r2SCAN molecular dynamics predicts that one impact of a neutral 35 eV Ar atom on initially adsorbate-free p(2×2) asymmetric-dimer Si(100) slab with Cl added at an areal density of 10.2 nm⁻² (impinging normally, impact parameters 1.55 Å (Cl, 0.7 Å below the top) and 1.81 Å (Cl, 1.9 Å below the top), slab 0 K, depth below the host's uppermost atom, negative if above) (remark: one trajectory, not a mean) has a projectile depth after 33.6 fs of 1.15 Å, a projectile depth after 36.3 fs of 1.38 Å, a projectile depth after 79.3 fs of 3.95 Å, a projectile depth after 270.3 fs of 3.23 Å, a projectile depth after 495.3 fs of 0.70 Å and a projectile depth after 648.3 fs of -2.40 Å.

r2SCAN molecular dynamics predicts that one impact of a neutral 5 eV F atom on a-SiO₂ surface at a free OH coverage of 1.4 per nm² (target at 0 K, bombarded at normal incidence, line of incidence 0.34 Å from O (0.6 Å below the surface) and 1.46 Å from Si (1.2 Å below), depth zero at the highest host atom, negative on the vacuum side) (remark: one trajectory, not a mean; a learned potential made the glass) has a projectile depth after 87.7 fs of -0.12 Å, a projectile depth after 120.3 fs of -0.01 Å, a projectile depth after 160.6 fs of 0.08 Å and a projectile depth after 199.6 fs of -0.29 Å.

r2SCAN molecular dynamics predicts that one impact of a neutral 5 eV Cl atom on free sheet of graphene (incident along the normal, on a line that passes 1.10 Å from C at the top and 1.11 Å from C at the top, slab at 0 K, depths below the host's highest atom, negative above it) (remark: one trajectory, not a mean) has a projectile depth after 1.3 fs of -3.27 Å, a projectile depth after 12.2 fs of -2.65 Å, a projectile depth after 24.9 fs of -1.96 Å, a projectile depth after 36.4 fs of -1.57 Å, a projectile depth after 54.5 fs of -1.58 Å and a projectile depth after 80.5 fs of -2.18 Å.